r²SCAN+D4 run on WMoO6 in P4mm finished: electron density-of-states effective mass = 0.89 m_0, smallest splitting between the lowest and next conduction bands near the conduction band minimum = 0.75 eV, electron effective mass in the lightest direction = 0.16 m_0, energy of the next band above the CBM at the same k-point, relative to the CBM = 0.76 eV, density of states effective mass of holes mdh = 3.42 m_0, minimum splitting between the top two valence bands near the VBM = 0.07 eV
r²SCAN+rVV10 run on Ca₃Pd₂H₇ in I4/mmm finished: transport spin polarization (negative if minority spins dominate) = 0.0 %, root mean square Fermi velocity = 8.52 10⁵ m/s, smallest principal plasma frequency = 0.14 eV, bulk resistivity times mean free path, ρ0λ = 28.8 10⁻¹⁶ Ω m², resistivity times electron mean free path along the axis where the product is smallest = 19.2 10⁻¹⁶ Ω m², ωp (maximum over directions) = 4.89 eV
DFT-r2SCAN run on AcTaSiO₆ in P312 finished: high-frequency dielectric constant = 3.73, minimum optical phonon frequency at q = 0 = 100 cm^-1, maximum zone-center phonon frequency with LO-TO splitting = 794 cm^-1, mean infrared-active phonon frequency = 132 cm^-1
r²SCAN+rVV10 run on BaGa2Br5Cl in P212121 finished: magnetic moment = 0.00 μB/atom